Simulation summary

rhombohedral PbMg(CO3)2 (space group #148) by DFT-r2SCAN -> m_h (∥ ab) 3.3 mₑ, c-axis hole effective mass 13 mₑ
Ag3HfF7 (space group Cm) by DFT-r2SCAN -> electron effective mass 0.67 mₑ
monoclinic Sn2VCl6 (space group #14) by r2SCAN+U+rVV10 -> d_NN(V–Cl) 2.48 Å, d_NN(Sn–Cl) 2.60 Å
cubic TiNiPdIn (space group #216) by DFT-r2SCAN -> average partial charge on titanium by Bader partitioning 1.44 e, average partial charge on nickel by Bader partitioning -0.64 e, average partial charge on palladium by Bader partitioning -1.06 e, average partial charge on indium by Bader partitioning 0.26 e
cubic Nb6WIn (space group #200) by DFT-r2SCAN -> ε_2^inter(0.5 eV) 131, ε_2^inter(0.75 eV) 82, ε_2^inter(1 eV) 78, ε_2^inter(1.25 eV) 56, ε_2^inter(1.5 eV) 42, ε_2^inter(2 eV) 28
monoclinic ZnGe2F6 (space group #15) by r2SCAN+rVV10 -> average partial charge on zinc by Bader partitioning 1.52 e, average partial charge on germanium by Bader partitioning 1.52 e, average partial charge on fluorine by Bader partitioning -0.76 e
CaAlGe (space group P63/mmc) by DFT-r2SCAN -> width of the hyperbolic region 0.00 eV, mean imaginary dielectric constant ε₂ due to interband transitions at wavelengths of 800 to 2500 nm 8.6
trigonal HfZr2Mn8Al (space group #156) by DFT-r2SCAN -> largest local spin moment inside an integration sphere 3.23 μ_B
tetragonal Sr2Pb2DyCu3O8 (space group #123) by r2SCAN+U -> mean Bader basin volume V_Bader of Sr 16.4 Å^3, mean Bader basin volume V_Bader of Pb 22.2 Å^3, mean Bader basin volume V_Bader of Dy 12.6 Å^3, mean Bader basin volume V_Bader of Cu 11.4 Å^3, mean Bader basin volume V_Bader of O 13.1 Å^3
monoclinic Tl5At3Br2 (space group #12) by r2SCAN+rVV10 -> Tl 6s orbital occupancy per atom 2.0, mean energy of the filled thallium 6s states measured from the valence band edge -4.35 eV, Tl 6p orbital occupancy per atom 0.9, At 6p orbital occupancy per atom 5.1, mean energy of the filled astatine 6p states measured from the valence band edge -1.52 eV, Br 4p orbital occupancy per atom 5.4
monoclinic C15H20N4 (space group #12) by r2SCAN+rVV10 -> d_NN(C–H) 1.08 Å, d_NN(N–N) 1.25 Å
C4H6N4O4 (space group P-1) by r2SCAN+rVV10 shifted to the HSE06 gap -> n (λ = 589 nm, E nearly ⊥ bc) 1.44, refractive index at 589 nm in a direction 22° from the b axis 1.84, principal refractive index at 589 nm (axis inclined 38° to c) 2.01
tetragonal Rb2KHg2F7 (space group #139) by DFT-r2SCAN -> m_h (∥ ab) 1.2 mₑ
MnZr4(PO4)6 (space group R-3) by r2SCAN+U shifted to the HSE06 gap -> refractive index perpendicular to the c axis at 589 nm 1.69, real part of the refractive index for E ∥ c at 589 nm 1.70
monoclinic BiTeO4 (space group #9) by DFT-HSE06 -> theoretical energy gap 3.82 eV
Tb2DyYN4 (space group P2/m) by r2SCAN shifted to the HSE06 gap -> zero-frequency electronic refractive index 3.10, ε_∞ 9.60, index of refraction at 589 nm 2.90, Δn (long-wavelength limit) 0.002, Δn at 589 nm 0.004, direct absorption edge (α = 1 μm⁻¹) 1.18 eV
orthorhombic TaNb12Al3 (space group #47) by DFT-r2SCAN -> 11 component of the elastic stiffness tensor in Voigt notation 271 GPa, 12 component of the elastic stiffness tensor in Voigt notation 119 GPa, 13 component of the elastic stiffness tensor in Voigt notation 123 GPa, 22 component of the elastic stiffness tensor in Voigt notation 265 GPa, 23 component of the elastic stiffness tensor in Voigt notation 115 GPa, 33 component of the elastic stiffness tensor in Voigt notation 277 GPa
cubic TiV2O7 (space group #205) by DFT-r2SCAN -> density-of-states mass of conduction electrons 1.8 mₑ, effective conduction band density of states (300 K) 6.1e+19 per cm³, spacing of the two lowest CBs 0.00 eV, hole eff. mass 5.2 mₑ, hole DOS effective mass 12 mₑ, N_v at room temperature 1e+21 per cm³
hexagonal Sc2Ni3Cu (space group #194) by DFT-r2SCAN -> incompressibility 145 GPa
hexagonal Gd3Mg3AuTl2 (space group #189) by DFT-r2SCAN -> density of states at the Fermi energy 0.42 per eV per atom
trigonal Ta3VGe2C2 (space group #156) by DFT-r2SCAN -> volume per atom 13.6 Å3/atom
tetragonal Pd14AgBi (space group #123) by DFT-r2SCAN -> unscreened intraband plasma energy 3.59 eV, lowest principal unscreened plasma frequency 3.28 eV, quasi-static Q_LSPR (−ε_1/ε_2) at 633 nm 0.63, opaque-surface solar absorptance α_sol 30 %, T_vis of a 10 nm film 23 %, width of the hyperbolic region 0.00 eV
monoclinic YMgAg6 (space group #12) by DFT-r2SCAN -> lightness (L*) 84, redness (a*) 0.00, CIELAB b* 1, chroma in the CIE L*a*b* colour space 1
tetragonal Hf2NbRu5B2 (space group #127) by DFT-r2SCAN -> spectral reflectance R(λ) at 450 nm 56 %, spectral reflectance R(λ) at 550 nm 56 %, spectral reflectance R(λ) at 633 nm 56 %, spectral reflectance R(λ) at 650 nm 56 %